Q: What does HSE06-D3(BJ)//r²SCAN+rVV10 give for the reaction [C2H4S2]H* + MoO2Cl2 → [C2H4S2]MoO2Cl* + HCl at a full inhibitor layer of 1,2-ethanedithiol (bound by ethanedithiol + NH2* → C2H5S2* + NH3; 3.4 per nm²) on a-Si$_{3}$N$_{4}$ with an areal density of 4.3 per nm² for NH$_{2}$ and 4.3 per nm² for NH (in-plane cell area 1.16 nm²) (remark: not checked against measurements; its edge-sharing tetrahedra may be unusually reactive; one patch of a glass that a learned potential made; the reference layer relaxed to a lower form; the slab has a lower form)?
A: The apparent barrier (transition state vs. separated reactants) is 0.14 eV, the transition-state energy relative to the adsorbed state is 0.90 eV, the energy change of reaction from isolated reactants to adsorbed products is -0.55 eV and the reaction energy from the separated reactants to the separated products is -0.20 eV.